Q: What does rVV10 give for a free-standing 2D crystal of TiTe2 (P63mc) (1L)?
A: The DOS near EF (about ±0.2 eV) is 0.506 states/eV per atom.

Task: estimate the DFT-HSE06 result for Be4B (P4/nmm).
Answer: DOS near EF (about ±0.2 eV) 0.076 states/eV per atom

Q: What does r2SCAN+SOC give for ThRuSi3 (I4mm)?
A: The DOS near EF (about ±0.2 eV) is 0.336 states/eV per atom.

Task: estimate the DFT-PBEsol result for the Mo3CoNi2Si3(1 0 0) surface (Imm2) (7.4 Å thick layer).
Answer: DOS near EF (about ±0.2 eV) 0.862 states/eV per atom